DFT results

DFT (LDA) predicts that ordered Si0.25Ge0.75 in P3m1 (remark: without LO-TO splitting) has a highest Γ-point phonon frequency of 406 cm-1.

DFT (LDA) predicts that Ge2VSbTe5 in P3m1 (remark: doubtful: it includes the strain energy of another functional's geometry) has a ΔHf of -0.07 eV atom⁻¹.

DFT-PBEsol gives Ac2ZnSn in Fm-3m (ε_biax = +1% in the (001) plane) a lowest optical phonon frequency at Γ (imaginary shown as negative) of 82.98 cm-1.

RPBE predicts that beta-lithium sulfate in P21/c (under uniaxial strain of -2% in the [010] direction) has an E_strained − E_unstrained of 0.823 meV per atom and a uniaxial stress (tension positive) of -1.001 GPa.

DFT-PBE gives TiSiC2 in P63mc (using the HfSiC2 cell parameters) an average nearest-neighbor distance ⟨dNN⟩ of 2.016 Å and a mean Ti-site bond distance (CN = 4) of 2.099 Å.

DFT-PBE gives GeSi2O6 in C2 (under uniaxial strain of +2% in the [001] direction) a lowest optical phonon frequency at Γ (imaginary shown as negative) of 113.1 cm-1.

r2SCAN+rVV10 predicts that CdSSe4 in Pmn21 has a mean atomic volume of 32.0 Å³ per atom.

PET-OMAD-S (machine-learned potential) predicts that chalcopyrite magnesium silicon arsenide has a mean atomic volume of 23.4 Å³ per atom.

HSE06@PBE gives ZnPb3O4 in P4mm a calculated energy gap of 2.35 eV.

DFT-PBEsol gives IrAl2 in P4/mmm (ε_biax = +1% in the (001) plane) a density of states within about 0.2 eV of the Fermi energy of 0.314 states/eV per atom and a ⟨vF⟩ of 8.609 10⁵ m/s.

DFT-PBEsol predicts that Rb4GeS4 in P-43m (-4.5% (001) biaxial strain, out-of-plane dimension fixed) has an electron band mass of 0.47 mₑ.

DFT-PBE predicts that a freestanding sheet of gallium selenide (in-plane strain: -0.8%, biaxial) (remark: without LO-TO splitting) has a highest Γ-point phonon frequency of 297 cm-1.

DFT (LDA) gives Zr3InN4 in Pm-3m a density of states within about 0.2 eV of the Fermi energy of 0.299 states/eV per atom.

DFT-PBE gives LaBiFe2O6 in R3 (-4.5% (11-20) biaxial strain, out-of-plane dimension fixed) an electron band mass of 1.17 mₑ.

MACE-MPA-0 (machine-learned potential) gives SbGaNP in Pm (under uniaxial strain of +1.5% in the [001] direction) an E_strained − E_unstrained of 0.568 meV per atom and a uniaxial stress (tension positive) of 0.664 GPa.

WC gives Mg2CdZn3Se6 in P3m1 (ε_biax = -1% in the (11-20) plane) a calculated lowest direct band-gap energy E_dir of 1.171 eV.